Computed values

formula & space group & system & functional & remark & result \\
\hline
gaseous SiF(NMe2) & - & name: (dimethylamido)fluorosilicon & ωB97M-V without VV10//ωB97X-D3(BJ) & not checked against measurements & mean static electronic polarizability 9.63 Å³ \\
4H-SiC & P63mc & F on C's site next to a vacancy of Si, 4H polytype, charge -2, spin 1/2, on the hexagonal site of Si and the quasi-cubic site of C, about C1 symmetry, nucleus: C with 3 Si at 1.79 to 1.80 Å, 3.38 Å from the atom with the most spin & r2SCAN on HSE06 geometries & in a test radical the isotropic part was over 25% off the all-electron value & isotropic ¹³C hyperfine coupling a 24.4 MHz; axial ¹³C hyperfine coupling b (A∥ = a + 2b) 5.39 MHz \\
C substituting for Si at the coincidence interface of C54 TiSi2(001) with Si-terminated 3C-SiC(111) & - & one solute per 0.59 nm² of interface, 3:7 surface-cell match, rotation angle 10.7°, SiC under 1.6% and 1% in-plane strain, a shortest, c longest & DFT-PBEsol & not checked against measurements; an idealized interface, with no sites tried inside the SiC; the solute relaxes over 1 Å off that site & segregation energy from a substitutional site in bulk TiSi2 (negative if bound) (most stable site) -2.34 eV \\
initially bare wurtzite ZnO(10-10), after replacing 1.5 O per nm² by S & - & 1.34 nm² cell & r2SCAN+rVV10 & from a provisional projection & mean ICOHP of the intact back bonds to O before the modification (surface Zn bonded to 1 S of the added atoms) -2.03 eV; mean ICOHP of the intact back bonds to O after the modification (surface Zn bonded to 1 S of the added atoms) -2.01 eV \\
amorphous SiO$_{2}$ with a surface F density of 4.1 nm⁻² & - & reaction RuO4 → RuO4* (with its Ru=O added across a bond of the surface's Si, which opens), 1.45 nm² slab cell, gas phase at 10 Pa & transition-state theory on rev-vdW-DF2//r2SCAN+rVV10 & this method missed its lab check on sticking probabilities; a higher saddle may lie on the way; an unconfirmed saddle; one patch of a glass that a learned potential made; the slab has a lower form; with estimated vibrations & Arrhenius activation energy of the reaction from the adsorbed state (250 °C) 0.99 eV; log10 of the rate constant of the reaction from the adsorbed state in s⁻¹ (250 °C) 1.6; log10 of the forward rate per site in s⁻¹, ignoring the reverse reaction (250 °C) -6.5 \\
pristine (100) surface of TiN & - & reaction HfCl4 → HfCl3* + Cl* at a full inhibitor layer of butanethiol (bound by BuSH → C4H9S* + ½ H2; 5.6 per nm²), 1.78 nm² slab cell, gas phase at 10 Pa & transition-state theory on r2SCAN+rVV10 & not checked against measurements; from a constrained structure, not a true saddle; other bonds change too; the inhibitors move aside, over an unknown barrier; the reference layer relaxed to a lower form; the top may be a constrained point on the way into the layer; with estimated vibrations & log10 of the net rate per site in s⁻¹, ignoring competing reactions (150 °C) -27.4; log10 of the net rate per site in s⁻¹, ignoring competing reactions (250 °C) -22.4; log10 of the net rate per site in s⁻¹, ignoring competing reactions (350 °C) -19.0 \\
OH-terminated α-Al$_{2}$O$_{3}$(0001) with 15.3 bridging OH nm⁻² & - & band of the O-H stretch of OH bonded to two Al (the higher in wavenumber of 2 such; 2 modes per cell) at the reacting site before the step O-H* + SiH2Cl2 → O-SiH2Cl* + HCl, cell area 1.4 nm² & DFT-PBEsol & not checked against measurements; rough, from few k-points & infrared intensity (per cell, summed over both in-plane directions) 10 km/mol \\
wurtzite AlN with Hf on 18.8% of the cation sites and compensating vacancies on 6.25% of the cation sites & - & stress-free, one quasi-random Al36Hf9N48 cell, uniform polarization reversal through the layered hexagonal structure & r2SCAN+rVV10 & not checked against measurements & switching barrier 97.3 meV per formula unit; energy of the reversed state relative to the start, with the dopants left in place 11.3 meV per formula unit; spontaneous polarization (half the charge switched along c) 110.9 μC/cm² \\
a Si dangling bond (backed by one Ge, one O and one Si) near the interface of HfO2/SiO2 on Si0.5Ge0.5(001) strained to Si & - & 0.4 Å into the Si0.5Ge0.5 from interface 4, the lower (001) face of Si0.5Ge0.5 against SiO2, total charge +1, reaction: Si-H + H on an anion → bare Si + H2 & hybrid DFT (HSE06) & one path at one site in one model; this method missed its lab check & reverse barrier 0.68 eV \\
wurtzite Al0.75Sc0.25N with Ca on 4.17% of the cation sites and Zr on 4.17% of the cation sites & - & stress-free, one quasi-random Al32Sc12Zr2Ca2N48 cell, lowest unconstrained path found for polarization reversal in 48 formula units & r2SCAN+rVV10 & not checked against measurements & switching barrier 63.8 meV per formula unit \\
polar orthorhombic (space group No. 29, Pca2_1) ZrO$_{2}$ containing Ta on 12.5% of cation sites and compensating cation-site vacancies on 3.12% of cation sites & - & zero pressure, one Zr$_{27}$Ta$_{4}$O$_{64}$ SQS & DFT-PBEsol & not checked against measurements & mean optical permittivity 5.59 \\
amorphous oxide of In and Ga in the atomic ratio 1:1 & - & nearest metal to an H on metal at an O vacancy holding one H (charge +1) & LAK on r2SCAN geometries & such values missed their lab check; a learned potential made the glass; some sites include a lasting rearrangement of the glass & size of the quadrupole coupling C_Q of ⁷¹Ga (mean over 8 sites where that is Ga) 16.1 MHz; size of the quadrupole coupling C_Q of ⁷¹Ga (lowest of 8 sites where that is Ga) 7.0 MHz; size of the quadrupole coupling C_Q of ⁷¹Ga (highest of 8 sites where that is Ga) 26.3 MHz; scatter (1σ) of the size of the quadrupole coupling C_Q of ⁷¹Ga (over 8 sites where that is Ga) 6.1 MHz; size of the quadrupole coupling C_Q of ⁷¹Ga (mean over the 4 sites where it's bonded to 3 O and 1 H) 16.8 MHz; size of the quadrupole coupling C_Q of ⁷¹Ga (mean over the 4 sites where it's bonded to 4 O and 1 H) 15.3 MHz \\
surface reaction CF$_{3}$C(O)$_{2}$CHC(CF$_{3}$)O_ads → CHC(CF$_{3}$)O_ads + CF$_{3}$C(O)O_ads over Ir(211) & - & - & rev-vdW-DF2 & not checked against measurements & reaction energy (each species adsorbed separately) -1.34 eV \\
amorphous oxide of In and Zn in the atomic ratio 1:3 & - & In atom (bonded to 5 O; to 6 O without the defect; 2.62 Å from the defect) at an O vacancy holding two H (charge +2; as one H on metal and a hydroxyl; the missing O was bonded to 2 In and 2 Zn; nearest metals Zn at 1.8 Å, Zn at 2.3 Å, In at 2.5 Å, In at 2.6 Å and Zn at 2.8 Å) & DFT (r2SCAN) & such values missed their lab check, which had only other elements; a learned potential made the glass & quadrupole coupling C_Q of ¹¹⁵In 350 MHz; field-gradient asymmetry η 0.13 \\
hexagonal lanthanum oxide & P-3m1 & substitutional Mo impurity at the La site (Mo$_{\mathrm{La}}$) & DD-RSH-CAM & less sure for a partly filled d or f shell; r2SCAN misplaces the host's 4f levels; the carriers may be the host's own; a charge may not be stable; the host's gap may be too wide & transition level above valence band (+4/+3) 1.53 eV; transition level below conduction band (+4/+3) 4.75 eV \\
O vacancy close to the Si(001)/HfO$_{2}$ interface & - & bottom Si(001)/a-HfO$_{2}$ interface #2, 6.6 Å into the a-HfO$_{2}$, site bonded to 3 Hf & DFT (r2SCAN) & one site in one model; one charge is only metastable; the same calculation in HSE06 missed its lab check & transition level above valence band of Si (+1/0) 0.95 eV \\
scandium monosilicide & Cmcm & Si-rich by 0.2 at.% & r2SCAN + transition-state theory with r2SCAN vibrations & this method missed its lab check on diffusion in compounds; a lower path may exist & Arrhenius activation energy at 300 °C of the net-transport (not tracer) diffusivity of whole formula units (along c) 2.89 eV; log10 of the net-transport (not tracer) diffusivity of whole formula units in cm²/s at 100 °C (along c) -42.1; log10 of the net-transport (not tracer) diffusivity of whole formula units in cm²/s at 300 °C (along c) -28.6; log10 of the net-transport (not tracer) diffusivity of whole formula units in cm²/s at 400 °C (along c) -24.8; prefactor of the net-transport (not tracer) diffusivity of whole formula units (along c) 0.0007 cm²/s; activation volume of the net-transport (not tracer) diffusivity of whole formula units (along c) 1.20 atomic volumes \\
an adlayer of CO on Ru(10-15) & - & 1.35 nm² cell & rev-vdW-DF2 & the surface itself rearranges & mean adsorption energy per adsorbate (negative if bound) (16.2 per nm²) -1.41 eV \\
silicon & Fd-3m & ordered C-for-Si substitution (1 per 32 Si sites), cell formula Si$_{31}$C, SG I-43m, charge 0, tensile axis [111], other σ$_{ij}$ = 0 & RPBE & past the peak, where the crystal may have given way & true tensile stress (at 12.5% tensile strain) 14.0 GPa \\
amorphous oxide of In and Ga in the atomic ratio 3:1 & - & In atom (bonded to 5 O; to 6 O without the defect; 3.42 Å from the defect) at an O vacancy holding one H (charge +1; as H on metal; the missing O was bonded to 4 In; nearest metals In at 2.1 Å, In at 2.2 Å, In at 2.3 Å, In at 3.0 Å and Ga at 3.3 Å) & HSE06 on r2SCAN geometries & such values missed their lab check, which had only other elements; a learned potential made the glass & quadrupole coupling C_Q of ¹¹⁵In 287 MHz \\
bare (110) face of molybdenum & - & reaction MoO2(acac)2 → C10H13MoO6* + H* (by C-H scission; MoO2(acac)2 = bis(acetylacetonato)dioxomolybdenum) at a full inhibitor layer of aniline (bound by aniline → C6H6N* + ½ H2; 2.6 per nm²), less one molecule per cell,, 1.54 nm² slab cell, gas phase at 10 Pa & transition-state theory on r2SCAN+rVV10 & not checked against measurements; assumes that the H is carried off; with estimated vibrations & log10 of the net rate per site in s⁻¹, ignoring competing reactions (150 °C) 1.0; log10 of the net rate per site in s⁻¹, ignoring competing reactions (250 °C) 3.3; log10 of the net rate per site in s⁻¹, ignoring competing reactions (350 °C) 4.0 \\
β-Ga$_{2}$O$_{3}$(010) prehydroxylated to 5.8 terminal and 5.8 bridging OH per nm² and then covered with 5.8 adsorbed HCl per nm² & - & 1.37 nm² surface cell & r2SCAN+rVV10 & a rebuilt layer, which a real surface needn't reach & mean Bader charge before the modification (lifted surface Ga bonded to 2 Cl of the added atoms) 1.94 e; mean Bader charge after the modification (lifted surface Ga bonded to 2 Cl of the added atoms) 1.81 e \\
gaseous SiMeBr2⁺ & - & singlet, cation of: dibromo(methyl)silicon & ωB97X-D3(BJ) & - & Hirshfeld charge on the Si atom 0.56 e; Hirshfeld charge on the methyl ligand 0.14 e; Hirshfeld charge on each Br atom 0.15 e \\
Lu2Ni2Al & Immm & r2SCAN structure, axes a < b < c & LAK & - & ballistic conductance per area (across the (111) plane) 0.597 ×10¹⁵ S/m² \\